Calculations on tetragonal HfO₂ (at 2 gigapascals) with PBE yield a lattice constant a of 3.579 Å, a lattice constant c of 5.199 Å, a density of 10.50 g/cm³, a mean distance to the nearest neighbour of 2.063 Å and a mean distance from the Hf site to its 4 nearest neighbours of 2.063 Å. In experiments on HfO2 (phase not stated) at ambient pressure, the density is 10.2 g/cm³.

With r2SCAN, we obtain for NbW₂Mo₃C₆ [P3m1] a lattice constant a of 2.935 Å, a lattice constant c of 17.04 Å, a density of 10.72 g/cm³ and a mean distance to the nearest neighbour of 2.195 Å.

With r2SCAN, we obtain for InGa₅SbAs₅ [P3m1] ((0001) plane strained biaxially by +2%) a lattice constant a of 4.198 Å, a lattice constant c of 20.03 Å, a density of 5.212 g/cm³, a mean distance to the nearest neighbour of 2.481 Å, a shortest distance from In to its first shell of neighbours of 2.605 Å and a longest distance from In to its first shell of neighbours of 2.825 Å.

Calculations on W₄SSe₇ [P3m1] (uniaxially strained by -3% along [112̄0]) with PBE+D3(BJ) yield a lattice constant a of 3.252 Å, a lattice constant c of 25.54 Å, a density of 9.546 g/cm³, a mean distance to the nearest neighbour of 2.501 Å, a shortest distance from Se to its first shell of neighbours of 2.519 Å and a longest distance from Se to its first shell of neighbours of 2.548 Å.